Calculated properties

At the DLPNO-CCSD(T)/CBS//B3LYP-D4 plus ωB97M-V/SMD solvation level, the aqueous cleavage of the B-O bond of [B(OH)F2-OSiH3]⁻ (a cluster model of borosilicate glass) by water (3 further explicit waters, in pure water, dissociative path) (remark: this method missed its lab check) shows a ΔG of the reactant complex vs. separated reactants (25 °C) of 17.3 kJ mol⁻¹, a G(intermediate) − G(separated reactants) at 25 °C (bond cleaved, no new bond in its place) of 89.6 kJ mol⁻¹ and a ΔG(separated reactants → product complex) at 25 °C of 26.5 kJ mol⁻¹.
According to ωB97M-V/C-PCM//B3LYP-D4, the aqueous cleavage of the Ge-Si bond of Ge(GeH3)2(OH)-SiH3 (a cluster model of SiGe) by HF (3 further explicit waters, etchant at 1 mol/L, direct path with no adduct) (remark: this method missed its lab check) has a ΔG of the reactant complex vs. separated reactants (25 °C) of 25.7 kJ mol⁻¹, a ΔG(TS) vs. isolated reactants at 25 °C (Ge–F formation, Ge–Si scission, 2 H transfers) of 165.8 kJ mol⁻¹ and a ΔG(separated reactants → product complex) at 25 °C of -0.5 kJ mol⁻¹.
According to ωB97M-V/SMD//B3LYP-D4, the cleavage of the Ta–O bond by aqueous OH⁻ in the TaO(OH)₂-OTaO(OH)₂ cluster model of Ta₂O₅ (microsolvated by 3 additional H2O, c(etchant) = 1 mol/L, bond hydrolysis) (remark: this method missed its lab check; includes the metal's uptake of water; the metal may hold too few waters; forms with a further bridge, which can be much lower, were left out) has a ΔG of the reactant complex vs. separated reactants (25 °C) of -122.7 kJ mol⁻¹, a G(TS) − ΣG(isolated reactants) for Ta–O bond cleavage at 25 °C of -46.4 kJ mol⁻¹ and a ΔG(separated reactants → product complex) at 25 °C of -62.4 kJ mol⁻¹.
According to ωB97M-V/SMD//B3LYP-D4, aqueous-phase scission of the zirconium–oxygen bond in ZrF₃-OZr(OH)₃ (a molecular model for ZrO₂) by H₃PO₄ (with 3 extra explicit water molecules and 1 M etchant, route where the new group first attaches to the metal) (remark: this method missed its lab check; includes the metal's uptake of water; the metal may hold too few waters; forms with a further bridge, which can be much lower, were left out) has a ΔG of the reactant complex vs. separated reactants (25 °C) of -94.7 kJ mol⁻¹, a relative Gibbs energy of TS1 (Zr-O formation, 25 °C, separated reactants taken as zero) of -76.8 kJ mol⁻¹, a free-energy difference at 25 °C (first intermediate, with the bond intact and a non-water entering group attached to the metal, minus separated reactants) of -137.9 kJ mol⁻¹, a G(TS2, 2 H transfers) − G(separated reactants) at 25 °C of -92.7 kJ mol⁻¹, a relative Gibbs energy ΔG of INT2 (bond uncleaved, incoming non-water group bound to the metal, 25 °C, separated reactants as zero) of -136.6 kJ mol⁻¹ and a ΔG(isolated reactants → TS3) at 25 °C with the Zr-O bond forming in TS3 of -100.4 kJ mol⁻¹.
According to ωB97M-V/C-PCM//B3LYP-D4, aqueous-phase rupture of the Nb–N linkage in NbO(OH)₂-NHNbO(OH)₂, a molecular model of surface-oxidised niobium nitride, by HF together with H₃O⁺ (3 additional explicit water molecules, 1 M preassociated etchant, incoming ligand binds to the metal first) (remark: this method missed its lab check; includes the metal's uptake of water; the metal may hold too few waters; forms with a further bridge, which can be much lower, were left out) has a ΔG of the reactant complex vs. separated reactants (25 °C) of -63.2 kJ mol⁻¹, an activation free energy ΔG‡ from the isolated reactants to TS1 at 25 °C (H transfer with formation of the Nb-F bond) of -70.0 kJ mol⁻¹, a relative Gibbs energy ΔG of the intermediate (bond uncleaved, incoming non-water group bound to the metal, 25 °C, separated reactants as zero) of -142.8 kJ mol⁻¹, a ΔG‡(TS2) with respect to the separated reactants for Nb–N bond scission at 25 °C of -89.9 kJ mol⁻¹ and a ΔG(separated reactants → product complex) at 25 °C of -205.1 kJ mol⁻¹.
According to ωB97M-V/SMD//B3LYP-D4, aqueous-phase oxidation by peroxyacetic acid of the Si-Si bond in silicon modeled as a SiH₂(OH)-SiH(SiH₃)₂ cluster (3 extra explicit H2O, [etchant] = 1 M, multistep oxidation pathway) (remark: this method missed its lab check) has a ΔG of the reactant complex vs. separated reactants (25 °C) of 23.2 kJ mol⁻¹, a Gibbs free energy at 25 °C of adduct intermediate Int1 referenced to the infinitely separated reactants of 68.5 kJ mol⁻¹, a ΔG(separated reactants → adduct Int2) at 25 °C of 30.8 kJ mol⁻¹, a Gibbs energy of the third transition state relative to the separated reactants (Si-O forms, Si-Si breaks, O-O breaks and 2 H transfers, 25 °C) of 80.7 kJ/mol and a ΔG(separated reactants → product complex) at 25 °C of -497.2 kJ mol⁻¹.
According to PBE0-D3(BJ)/SMD//B3LYP-D4, the aqueous oxidation of the Si-Si bond of Si(SiH3)(OH)F-SiH3 (a cluster model of silicon) by H2O2 (3 further explicit waters, etchant at 1 mol/L, multistep oxidation) (remark: this method missed its lab check) has a ΔG of the reactant complex vs. separated reactants (25 °C) of 16.4 kJ mol⁻¹, a relative Gibbs energy of the intermediate adduct (25 °C, separated reactants taken as zero) of 51.8 kJ mol⁻¹, a ΔG(TS2) vs. separated reactants (Si–O formation, Si–Si and O–O scission, H transfer, 25 °C) of 75.3 kJ mol⁻¹ and a ΔG(separated reactants → product complex) at 25 °C of -509.8 kJ mol⁻¹.
According to PBE0-D3(BJ)/SMD//B3LYP-D4, the aqueous-phase reaction of HF with SiH₂(NH₂)–NHSiH₃ (hydrogen-rich nitride or polysilazane cluster model) that breaks the Si–N bond (explicit solvation by 3 further H2O, 1 mol dm⁻³ etchant, by an associative mechanism) (remark: this method missed its lab check) has a ΔG of the reactant complex vs. separated reactants (25 °C) of 5.8 kJ mol⁻¹, a relative Gibbs energy of TS1 (Si-F formation, 25 °C, separated reactants taken as zero) of 19.0 kJ mol⁻¹, a Gibbs free energy at 25 °C of adduct intermediate Int1 referenced to the infinitely separated reactants of -39.4 kJ mol⁻¹, a relative Gibbs energy of TS2 at 25 °C (forming Si–O bond, 2 H transfers, separated reactants = 0) of 16.6 kJ mol⁻¹, a ΔG(separated reactants → adduct Int2) at 25 °C of -40.3 kJ mol⁻¹ and a ΔG(separated reactants → product complex) at 25 °C of -67.3 kJ mol⁻¹.
According to DLPNO-CCSD(T)/CBS//B3LYP-D4 plus ωB97M-V/SMD solvation, the cleavage of the Si–O bond by aqueous HF₂⁻ in the Si(OSiH₃)₂(OH)-OSiH₃ cluster model of SiO₂ (explicit solvation by 3 further H2O, 1 mol dm⁻³ etchant, by an associative mechanism) (remark: this method missed its lab check) has a ΔG of the reactant complex vs. separated reactants (25 °C) of 23.9 kJ mol⁻¹, a ΔG_TS1 vs. isolated reactants (Si–F bond making plus 2 H transfers, T = 25 °C) of 58.2 kJ mol⁻¹, a Gibbs free energy at 25 °C of adduct intermediate Int1 referenced to the infinitely separated reactants of 38.3 kJ mol⁻¹, a Gibbs free energy of the second transition state (H transfer) relative to the separated reactants at 25 °C of 47.1 kJ mol⁻¹, a ΔG(separated reactants → adduct Int2) at 25 °C of 43.6 kJ mol⁻¹ and a Gibbs free energy of TS3 (Si-O bond cleavage) relative to the separated reactants at 25 °C of 52.6 kJ mol⁻¹.
At the r²SCAN-D4/SMD//B3LYP-D4 level, Ge-O bond breaking by HF(aq) plus H₃O⁺(aq) in GeO₂ modeled as a GeF₃-OGe(OH)₃ cluster (microsolvated by 3 additional H2O, c(preassociated etchant) = 1 mol/L, associative path) (remark: this method missed its lab check) shows a ΔG of the reactant complex vs. separated reactants (25 °C) of 25.7 kJ mol⁻¹, a Gibbs free energy at 25 °C of adduct intermediate Int1 referenced to the infinitely separated reactants of -10.9 kJ mol⁻¹, a G(TS2) − G(separated reactants) for the Ge–F bond-forming and H-transfer step at 25 °C of 10.9 kJ mol⁻¹, a ΔG(separated reactants → adduct Int2) at 25 °C of -44.7 kJ mol⁻¹, a ΔG(INT3, adduct) vs. separated reactants at 25 °C of -39.9 kJ mol⁻¹ and a G(TS4) − G(separated reactants) for Ge–O cleavage with H transfer at 25 °C of -5.4 kJ mol⁻¹.
At the DLPNO-CCSD(T)/CBS//B3LYP-D4 plus ωB97M-V/SMD solvation level, the aqueous cleavage of the P-O bond of [PH(O)2-OPH(O)2]²⁻ by water (3 further explicit waters, in pure water, associative path) (remark: this method missed its lab check; continuum solvation is poor at so high a charge) shows a ΔG of the reactant complex vs. separated reactants (25 °C) of -2.0 kJ mol⁻¹, a ΔG_TS1 vs. isolated reactants (P–O bond making plus 2 H transfers, T = 25 °C) of 132.3 kJ mol⁻¹, a relative Gibbs energy of the intermediate adduct (25 °C, separated reactants taken as zero) of 102.5 kJ mol⁻¹ and a ΔG(separated reactants → product complex) at 25 °C of -18.3 kJ mol⁻¹.
At the ωB97M-V/C-PCM//B3LYP-D4 level, the aqueous cleavage of the Si-Si bond of SiH2(OH)-SiH(SiH3)2 (a cluster model of silicon) by HF (3 further explicit waters, etchant at 1 mol/L, associative path) (remark: this method missed its lab check) shows a ΔG of the reactant complex vs. separated reactants (25 °C) of 23.8 kJ mol⁻¹, an activation free energy ΔG‡ from the isolated reactants to TS1 at 25 °C (H transfer with formation of the Si-F bond) of 63.9 kJ mol⁻¹, a Gibbs free energy at 25 °C of adduct intermediate Int1 referenced to the infinitely separated reactants of 59.1 kJ mol⁻¹, a ΔG(TS2, Si–Si cleavage) vs. separated reactants at 25 °C of 77.1 kJ mol⁻¹, a G(INT2) − G(separated reactants) at 25 °C (bond broken, new group on the center) of 62.0 kJ mol⁻¹ and a Gibbs free energy of TS3 (3 H transfers) relative to the separated reactants at 25 °C of 74.2 kJ mol⁻¹.
At the PBE0-D3(BJ)/SMD//B3LYP-D4 level, the reaction of H₃O⁺(aq) with the SiCN model cluster Si(OH)₃-NHCH₃ that hydrolyzes the Si–N bond (explicit solvation by 3 further H2O, 1 mol dm⁻³ etchant, by an associative mechanism) (remark: this method missed its lab check) shows a ΔG of the reactant complex vs. separated reactants (25 °C) of -23.1 kJ mol⁻¹, a relative Gibbs energy of TS1 (Si-O formation, 25 °C, separated reactants taken as zero) of -5.4 kJ mol⁻¹, a relative Gibbs energy of the intermediate adduct (25 °C, separated reactants taken as zero) of -15.2 kJ mol⁻¹, a free-energy change from the separated reactants to the second transition state (Si–N bond scission accompanied by hydrogen transfer) at 25 °C of 15.4 kJ mol⁻¹ and a ΔG(separated reactants → product complex) at 25 °C of -86.8 kJ mol⁻¹.
According to PBE0-D3(BJ)/SMD//B3LYP-D4, Si-O bond breaking by HF (aqueous, SiO_xN_y cluster model Si(NH₂)(OH)₂-OSiH₃) (explicit solvation by 3 further H2O, 1 mol dm⁻³ etchant, by an associative mechanism) (remark: this method missed its lab check) has a ΔG of the reactant complex vs. separated reactants (25 °C) of -2.6 kJ mol⁻¹, a relative Gibbs energy of TS1 (Si-F formation, 25 °C, separated reactants taken as zero) of 14.9 kJ mol⁻¹, a Gibbs free energy at 25 °C of adduct intermediate Int1 referenced to the infinitely separated reactants of -39.9 kJ mol⁻¹, a G_rel(TS2) at 25 °C (Si–O bond making, isolated reactants = 0) of 10.3 kJ mol⁻¹, a ΔG(separated reactants → adduct Int2) at 25 °C of 4.8 kJ mol⁻¹ and a Gibbs free energy of TS3 (3 H transfers) relative to the separated reactants at 25 °C of 33.9 kJ mol⁻¹.
According to ωB97M-V/C-PCM//B3LYP-D4, the breaking of the Ge-H bond by aqueous OH⁻ in germanium modeled as the cluster Ge(GeH₃)₃-H (direct reaction in 1 M etchant without forming an adduct, 3 extra explicit solvent waters) (remark: this method missed its lab check) has a ΔG of the reactant complex vs. separated reactants (25 °C) of 38.1 kJ mol⁻¹, a G_rel of the intermediate after bond scission and attachment of a new group to the center (25 °C, reference: separated reactants) of 124.7 kJ mol⁻¹, a Gibbs free energy of the second transition state (H transfer) relative to the separated reactants at 25 °C of 124.4 kJ mol⁻¹ and a ΔG(separated reactants → product complex) at 25 °C of 22.1 kJ mol⁻¹.
At the PBE0-D3(BJ)/SMD//B3LYP-D4 level, the aqueous cleavage of the Si-H bond of Si(BH3⁻)(SiH3)(OH)-H (a cluster model of silicon with boron) by water (pure water, 3 explicit water molecules added, direct reaction, no adduct formed) (remark: this method missed its lab check) shows a ΔG of the reactant complex vs. separated reactants (25 °C) of 13.8 kJ mol⁻¹, an activation free energy ΔG‡ for Si–H scission with Si–O bond formation and 3 H transfers at 25 °C (referenced to infinitely separated reactants) of 135.4 kJ mol⁻¹ and a ΔG(separated reactants → product complex) at 25 °C of -54.7 kJ mol⁻¹.
At the ωB97M-V/C-PCM//B3LYP-D4 level, aqueous-phase Si–O bond scission in the SiO₂ cluster model SiF₃-OSi(OH)₃ by HF in the presence of H₃PO₄ (microsolvated by 3 additional H2O, c(preassociated etchant) = 1 mol/L, associative path) (remark: this method missed its lab check) shows a ΔG of the reactant complex vs. separated reactants (25 °C) of 42.0 kJ mol⁻¹, an activation free energy ΔG‡ from the isolated reactants to TS1 at 25 °C (H transfer with formation of the Si-F bond) of 49.7 kJ mol⁻¹, a Gibbs free energy at 25 °C of adduct intermediate Int1 referenced to the infinitely separated reactants of 19.8 kJ mol⁻¹, a G_rel(TS2) at 25 °C (Si–O bond making, isolated reactants = 0) of 44.0 kJ mol⁻¹, a ΔG(separated reactants → adduct Int2) at 25 °C of 34.6 kJ mol⁻¹ and a ΔG(INT3, adduct) vs. separated reactants at 25 °C of 31.9 kJ mol⁻¹.
At the r²SCAN-D4/SMD//B3LYP-D4 level, the aqueous cleavage of the Si-O bond of Si(CH3)2-O in the ring Si(CH3)2O(SiH2O)2 (a cluster model of a low-k organosilicate) by water (helped by H3PO4) (3 further explicit waters, etchant at 1 mol/L, direct path with no adduct) (remark: this method missed its lab check) shows a ΔG of the reactant complex vs. separated reactants (25 °C) of 20.8 kJ mol⁻¹, a relative free energy of the TS (Si-O formation, Si-O cleavage and 2 H transfers, separated reactants = 0, 25 °C) of 90.2 kJ mol⁻¹ and a ΔG(separated reactants → product complex) at 25 °C of 13.4 kJ mol⁻¹.
According to DLPNO-CCSD(T)/CBS//B3LYP-D4 plus ωB97M-V/SMD solvation, the Si-N cleavage reaction in silicon nitride wet etching by aqueous OH⁻ (model cluster Si(NHSiH₃)₃-NH₂) (explicit solvation by 3 further H2O, 1 mol dm⁻³ etchant, by an associative mechanism) (remark: this method missed its lab check) has a ΔG of the reactant complex vs. separated reactants (25 °C) of 33.2 kJ mol⁻¹, a relative Gibbs energy of TS1 (Si-O formation, 25 °C, separated reactants taken as zero) of 59.6 kJ mol⁻¹, a Gibbs free energy at 25 °C of adduct intermediate Int1 referenced to the infinitely separated reactants of 31.7 kJ mol⁻¹, a Gibbs free energy of the second transition state (H transfer) relative to the separated reactants at 25 °C of 36.3 kJ mol⁻¹, a ΔG(separated reactants → adduct Int2) at 25 °C of 19.1 kJ mol⁻¹ and a ΔG(separated reactants → product complex) at 25 °C of -50.7 kJ mol⁻¹.
According to PBE0-D3(BJ)/SMD//B3LYP-D4, Si–N bond cleavage by F⁻ in the silicon nitride cluster model SiF₃-NHSiH₃ in aqueous solution (explicit solvation by 3 further H2O, 1 mol dm⁻³ etchant, by an associative mechanism) (remark: this method missed its lab check) has a ΔG of the reactant complex vs. separated reactants (25 °C) of 20.4 kJ mol⁻¹, a Gibbs free energy at 25 °C of adduct intermediate Int1 referenced to the infinitely separated reactants of -26.8 kJ mol⁻¹, a G_rel(TS2) at 25 °C (Si–O bond making, isolated reactants = 0) of 11.9 kJ mol⁻¹, a ΔG(separated reactants → adduct Int2) at 25 °C of 8.9 kJ mol⁻¹, a Gibbs free energy of TS3 (2 H transfers) relative to the separated reactants at 25 °C of 18.3 kJ mol⁻¹ and a ΔG(INT3, adduct) vs. separated reactants at 25 °C of -41.5 kJ mol⁻¹.
At the PBE0-D3(BJ)/SMD//B3LYP-D4 level, the H₃PO₄-assisted hydrolysis of the Si–F bond in Si(OH)₃-F in aqueous solution (explicit solvation by 3 further H2O, 1 mol dm⁻³ etchant, by an associative mechanism) (remark: this method missed its lab check) shows a ΔG of the reactant complex vs. separated reactants (25 °C) of 4.9 kJ mol⁻¹, a relative Gibbs energy of TS1 (Si-O formation, 25 °C, separated reactants taken as zero) of 50.3 kJ mol⁻¹, a Gibbs free energy at 25 °C of adduct intermediate Int1 referenced to the infinitely separated reactants of 41.5 kJ mol⁻¹, a ΔG(separated reactants → adduct Int2) at 25 °C of 52.6 kJ mol⁻¹, a Gibbs free energy of TS3 (Si-F bond cleavage and H transfer) relative to the separated reactants at 25 °C of 71.9 kJ mol⁻¹ and a ΔG(separated reactants → product complex) at 25 °C of 32.2 kJ mol⁻¹.
At the ωB97M-V/C-PCM//B3LYP-D4 level, the aqueous cleavage of the Si-N bond of Si(NH2)2-NH in the ring Si(NH2)2NH(SiH2NH) (a cluster model of silicon nitride) by HF with H3O⁺ (microsolvated by 3 additional H2O, c(preassociated etchant) = 1 mol/L, associative path) (remark: this method missed its lab check) shows a ΔG of the reactant complex vs. separated reactants (25 °C) of -37.7 kJ mol⁻¹, an activation free energy ΔG‡ from the isolated reactants to TS1 at 25 °C (H transfer with formation of the Si-F bond) of -20.1 kJ mol⁻¹, a Gibbs free energy at 25 °C of adduct intermediate Int1 referenced to the infinitely separated reactants of -68.8 kJ mol⁻¹, a ΔG(separated reactants → adduct Int2) at 25 °C of -132.7 kJ mol⁻¹, a Gibbs free energy of TS3 (Si-N bond cleavage) relative to the separated reactants at 25 °C of -135.6 kJ mol⁻¹ and a ΔG(separated reactants → product complex) at 25 °C of -244.3 kJ mol⁻¹.
According to ωB97M-V/C-PCM//B3LYP-D4, Si-F bond cleavage in Si(SiH₃)₃-F (cluster model of halogen-etched Si) by aqueous OH⁻ (1 further explicit water, etchant at 1 mol/L, associative path) (remark: this method missed its lab check; with so few waters the separated reactants lie too high, so the etchant seems too reactive) has a ΔG of the reactant complex vs. separated reactants (25 °C) of 31.8 kJ mol⁻¹, a relative Gibbs energy of the intermediate adduct (25 °C, separated reactants taken as zero) of -57.8 kJ mol⁻¹, a ΔG‡(TS2) with respect to the separated reactants for Si–F bond scission at 25 °C of -54.2 kJ mol⁻¹ and a ΔG(separated reactants → product complex) at 25 °C of -66.9 kJ mol⁻¹.
According to LC-ωPBE-D3(BJ)/SMD//B3LYP-D4, the aqueous-phase reaction of HF₂⁻/NH₄⁺ with the low-k OSG model cluster Si(OSiH₃)₂(CH₃)–OSiH₃ that breaks the Si–O bond (microsolvated by 3 additional H2O, c(preassociated etchant) = 1 mol/L, associative path) (remark: this method missed its lab check) has a ΔG of the reactant complex vs. separated reactants (25 °C) of 33.4 kJ mol⁻¹, a relative Gibbs energy of the intermediate adduct (25 °C, separated reactants taken as zero) of 65.7 kJ mol⁻¹ and a ΔG(separated reactants → product complex) at 25 °C of 38.1 kJ mol⁻¹.
At the ωB97M-V/SMD//B3LYP-D4 level, the aqueous cleavage of the In-O bond of In(OH)2(H2O)-OSn(OH)3 (a cluster model of an oxide of In, Ga, Zn or Sn, such as IGZO or ITO) by acid hydrolysis with H3O⁺ (microsolvated by 3 additional H2O, c(etchant) = 1 mol/L, bond hydrolysis) (remark: this method missed its lab check; includes the metal's uptake of water; the metal may hold too few waters; forms with a further bridge, which can be much lower, were left out) shows a ΔG of the reactant complex vs. separated reactants (25 °C) of -117.9 kJ mol⁻¹, a G(TS) − ΣG(isolated reactants) for In–O bond cleavage at 25 °C of -66.0 kJ mol⁻¹ and a ΔG(separated reactants → product complex) at 25 °C of -73.3 kJ mol⁻¹.
According to r²SCAN-D4/SMD//B3LYP-D4, acid hydrolysis of the Si–N bond in the silicon nitride cluster model Si(NHSiH₃)₂(NH₂)-NH₂ by H₃O⁺ in aqueous solution (explicit solvation by 3 further H2O, 1 mol dm⁻³ etchant, by an associative mechanism) (remark: this method missed its lab check) has a ΔG of the reactant complex vs. separated reactants (25 °C) of -18.6 kJ mol⁻¹, a Gibbs free energy at 25 °C of adduct intermediate Int1 referenced to the infinitely separated reactants of -14.6 kJ mol⁻¹, a ΔG(separated reactants → adduct Int2) at 25 °C of -14.6 kJ mol⁻¹, a Gibbs free energy of TS3 (2 H transfers) relative to the separated reactants at 25 °C of -16.1 kJ mol⁻¹, a ΔG(INT3, adduct) vs. separated reactants at 25 °C of -58.8 kJ mol⁻¹ and a free energy of the Si–N bond-breaking transition state TS4 relative to the isolated reactants at 25 °C of -43.0 kJ mol⁻¹.
At the PBE0-D3(BJ)/SMD//B3LYP-D4 level, aqueous-phase scission of the silicon–nitrogen bond in Si(OH)₃-N(CH₃)₂ (a molecular model for SiCN) by H₃PO₄ (explicit solvation by 3 further H2O, 1 mol dm⁻³ etchant, by an associative mechanism) (remark: this method missed its lab check) shows a ΔG of the reactant complex vs. separated reactants (25 °C) of -37.7 kJ mol⁻¹, a relative Gibbs energy of TS1 (Si-O formation, 25 °C, separated reactants taken as zero) of -12.7 kJ mol⁻¹, a relative Gibbs energy of the intermediate adduct (25 °C, separated reactants taken as zero) of -38.5 kJ mol⁻¹, a ΔG‡(TS2) with respect to the separated reactants for Si–N bond scission at 25 °C of -12.0 kJ mol⁻¹ and a ΔG(separated reactants → product complex) at 25 °C of -107.4 kJ mol⁻¹.
According to r²SCAN-D4/SMD//B3LYP-D4, the aqueous cleavage of the Ge-Si bond of GeH-Si at a corner of a ten-atom cage cut from silicon and capped with H, as on a (111) face, with Si elsewhere (a cluster model of SiGe) by HF2⁻ (3 further explicit waters, etchant at 1 mol/L, direct path with no adduct) (remark: this method missed its lab check) has a ΔG of the reactant complex vs. separated reactants (25 °C) of 28.5 kJ mol⁻¹, a ΔG‡ relative to separated reactants (Ge-F forming, Ge-Si breaking, H transfer, 25 °C) of 168.8 kJ mol⁻¹ and a ΔG(separated reactants → product complex) at 25 °C of 48.2 kJ mol⁻¹.
According to ωB97M-V/SMD//B3LYP-D4, the Si-N cleavage reaction in silicon nitride wet etching by aqueous OH⁻ (model cluster Si(NH₂)₃-NHSi(NH₂)₃) (explicit solvation by 3 further H2O, 1 mol dm⁻³ etchant, by an associative mechanism) (remark: this method missed its lab check) has a ΔG of the reactant complex vs. separated reactants (25 °C) of 25.4 kJ mol⁻¹, a relative Gibbs energy of TS1 (Si-O formation, 25 °C, separated reactants taken as zero) of 72.2 kJ mol⁻¹, a Gibbs free energy at 25 °C of adduct intermediate Int1 referenced to the infinitely separated reactants of 47.0 kJ mol⁻¹, a ΔG(separated reactants → adduct Int2) at 25 °C of 21.4 kJ mol⁻¹, a free energy of the H-transfer transition state TS3 relative to the isolated reactants at 25 °C of 58.2 kJ mol⁻¹ and a ΔG(INT3, adduct) vs. separated reactants at 25 °C of 57.8 kJ mol⁻¹.
According to r²SCAN-D4/SMD//B3LYP-D4, the aqueous F⁻ etch step on SiN_x (cage cluster Si₄(NH)₆, Si-N bond broken at corner SiF-NH, other corners H-passivated) (explicit solvation by 3 further H2O, 1 mol dm⁻³ etchant, by an associative mechanism) (remark: this method missed its lab check) has a ΔG of the reactant complex vs. separated reactants (25 °C) of 21.2 kJ mol⁻¹, a relative Gibbs energy of TS1 (Si-F formation, 25 °C, separated reactants taken as zero) of 54.4 kJ mol⁻¹, a Gibbs free energy at 25 °C of adduct intermediate Int1 referenced to the infinitely separated reactants of 18.5 kJ mol⁻¹, a Gibbs free energy of the second transition state (H transfer) relative to the separated reactants at 25 °C of 29.2 kJ mol⁻¹, a ΔG(separated reactants → adduct Int2) at 25 °C of 28.0 kJ mol⁻¹ and a ΔG(separated reactants → product complex) at 25 °C of -73.0 kJ mol⁻¹.
At the r²SCAN-D4/SMD//B3LYP-D4 level, HF₂⁻ attack on Si(OSiH₃)₃–H (molecular model of native silicon oxide) in water with rupture of the Si–H bond (explicit solvation by 3 further H2O, 1 mol dm⁻³ etchant, by an associative mechanism) (remark: this method missed its lab check) shows a ΔG of the reactant complex vs. separated reactants (25 °C) of 34.5 kJ mol⁻¹, a Gibbs energy of the first transition state relative to the separated reactants (Si-F forms and Si-O forms, 25 °C) of 79.5 kJ/mol, a Gibbs free energy at 25 °C of adduct intermediate Int1 referenced to the infinitely separated reactants of 64.4 kJ mol⁻¹, a ΔG(separated reactants → adduct Int2) at 25 °C of 31.1 kJ mol⁻¹, a Gibbs energy of the third transition state relative to the separated reactants (Si-H breaks and H transfer, 25 °C) of 62.1 kJ/mol and a ΔG(separated reactants → product complex) at 25 °C of -87.1 kJ mol⁻¹.
According to r²SCAN-D4/SMD//B3LYP-D4, the aqueous Si(SiH₃)₂F-H + OH⁻ reaction (Si-H cleavage, Si cluster model) (explicit solvation by 3 further H2O, 1 mol dm⁻³ etchant, by an associative mechanism) (remark: this method missed its lab check) has a ΔG of the reactant complex vs. separated reactants (25 °C) of 33.2 kJ mol⁻¹, a relative Gibbs energy of the intermediate adduct (25 °C, separated reactants taken as zero) of -14.8 kJ mol⁻¹, a free energy of the second transition state (Si–H bond breaking with 2 hydrogen transfers) with respect to the isolated reactants at 25 °C of 13.9 kJ mol⁻¹ and a ΔG(separated reactants → product complex) at 25 °C of -98.1 kJ mol⁻¹.